Computed values

RbLi4Ag3Cl12 in Im-3 by DFT (r2SCAN) => electrons per atom (filled shells, Rb 4p) 6.0, band centre from the Fermi level (filled shells, Rb 4p) -9.13 eV, electrons per atom (filled shells, Ag 4d) 9.4, band centre from the Fermi level (filled shells, Ag 4d) -3.79 eV, electrons per atom (filled shells, Cl 3p) 5.5, band centre from the Fermi level (filled shells, Cl 3p) -2.29 eV
Ce$_{3}$LiS$_{6}$ in Cmc2$_{1}$ by DFT (r2SCAN) => electrons per atom (filled shells, Ce 5d) 2.0, electrons per atom (filled shells, Ce 4f) 1.0, band centre from the valence band top (filled shells, Ce 4f) -1.13 eV, electrons per atom (filled shells, S 3p) 4.6, band centre from the valence band top (filled shells, S 3p) -2.38 eV
InRh$_{4}$Y in F-43m by DFT (r2SCAN) => electrons per atom (filled shells, In 5p) 2.0, band centre from the Fermi level (filled shells, In 5p) -3.35 eV
SnP$_{2}$O$_{6}$ in C222$_{1}$ by DFT (r2SCAN) => electrons per atom (filled shells, O 2p) 4.9, band centre from the valence band top (filled shells, O 2p) -3.99 eV
Ba$_{2}$BN$_{2}$Cl in I4$_{1}$32 by DFT (r2SCAN) => electrons per atom (filled shells, Cl 3p) 5.8, band centre from the valence band top (filled shells, Cl 3p) -2.99 eV
Nb$_{2}$Sr$_{2}$O$_{7}$ in C2/m by DFT (r2SCAN) => electrons per atom (filled shells, Nb 4d) 2.6, band centre from the valence band top (filled shells, Nb 4d) -2.76 eV, electrons per atom (filled shells, O 2p) 5.0, band centre from the valence band top (filled shells, O 2p) -1.53 eV
Li$_{2}$Co(CO$_{3}$)$_{2}$·4H$_{2}$O in C2/c by r2SCAN+U+rVV10 => electrons per atom (filled shells, O 2p) 4.9, band centre from the valence band top (filled shells, O 2p) -3.89 eV
K3YV2O8 in P-3m1 by DFT (r2SCAN) => electrons per atom (filled shells, K 3p) 6.0, band centre from the valence band top (filled shells, K 3p) -11.41 eV, electrons per atom (filled shells, Y 4d) 1.2, band centre from the valence band top (filled shells, Y 4d) -2.52 eV, electrons per atom (filled shells, V 3d) 3.0, band centre from the valence band top (filled shells, V 3d) -2.76 eV
C$_{16}$H$_{11}$ClO$_{2}$ in P-1 by r2SCAN+rVV10 => electrons per atom (filled shells, C 2p) 2.7, band centre from the valence band top (filled shells, C 2p) -4.88 eV, electrons per atom (filled shells, H 1s) 0.7, band centre from the valence band top (filled shells, H 1s) -5.69 eV, electrons per atom (filled shells, O 2p) 4.5, band centre from the valence band top (filled shells, O 2p) -4.39 eV
Au$_{3}$NbZr$_{4}$ in P4/mmm by DFT (r2SCAN) => electrons per atom (filled shells, Zr 4d) 3.1, band centre from the Fermi level (filled shells, Zr 4d) -1.98 eV, electrons per atom (filled shells, Nb 4d) 4.4, band centre from the Fermi level (filled shells, Nb 4d) -1.36 eV, electrons per atom (filled shells, Au 5d) 9.5, band centre from the Fermi level (filled shells, Au 5d) -5.23 eV
NbPSe in Immm by DFT (r2SCAN) => electrons per atom (filled shells, Nb 4d) 4.2, band centre from the Fermi level (filled shells, Nb 4d) -3.68 eV, electrons per atom (filled shells, P 3p) 3.5, band centre from the Fermi level (filled shells, P 3p) -4.54 eV, electrons per atom (filled shells, Se 4p) 4.4, band centre from the Fermi level (filled shells, Se 4p) -4.06 eV
RhCr$_{4}$Ta$_{5}$ in P4/mmm by DFT (r2SCAN) => electrons per atom (filled shells, Ta 5d) 3.9, band centre from the Fermi level (filled shells, Ta 5d) -2.43 eV, electrons per atom (filled shells, Cr 3d) 5.2, band centre from the Fermi level (filled shells, Cr 3d) -1.57 eV, electrons per atom (filled shells, Rh 4d) 8.2, band centre from the Fermi level (filled shells, Rh 4d) -3.74 eV
Zn$_{3}$PtLa in Cmcm by DFT (r2SCAN) => electrons per atom (filled shells, La 5d) 2.6, band centre from the Fermi level (filled shells, La 5d) -2.41 eV, electrons per atom (filled shells, La 4f) 0.2, band centre from the Fermi level (filled shells, La 4f) -1.81 eV, electrons per atom (filled shells, Pt 5d) 9.2, band centre from the Fermi level (filled shells, Pt 5d) -3.37 eV
GaIr$_{2}$Y$_{3}$ in P4/mmm by DFT (r2SCAN) => electrons per atom (filled shells, Y 4d) 2.1, band centre from the Fermi level (filled shells, Y 4d) -2.69 eV, electrons per atom (filled shells, Ir 5d) 8.1, band centre from the Fermi level (filled shells, Ir 5d) -2.57 eV, electrons per atom (filled shells, Ga 4s) 1.2, band centre from the Fermi level (filled shells, Ga 4s) -6.48 eV
MoRbH$_{2}$Cl$_{8}$ in P-1 by r2SCAN+U+rVV10 => electrons per atom (filled shells, Rb 4p) 6.0, band centre from the valence band top (filled shells, Rb 4p) -9.21 eV, electrons per atom (filled shells, Mo 4d) 4.4, electrons per atom (filled shells, H 1s) 0.4, band centre from the valence band top (filled shells, H 1s) -5.55 eV, electrons per atom (filled shells, Cl 3p) 5.4
Ir$_{2}$CoGe$_{4}$ in C2/m by DFT (r2SCAN) => electrons per atom (filled shells, Co 3d) 8.0, band centre from the Fermi level (filled shells, Co 3d) -1.86 eV, electrons per atom (filled shells, Ir 5d) 8.1, band centre from the Fermi level (filled shells, Ir 5d) -3.03 eV, electrons per atom (filled shells, Ge 4s) 1.5, band centre from the Fermi level (filled shells, Ge 4s) -8.71 eV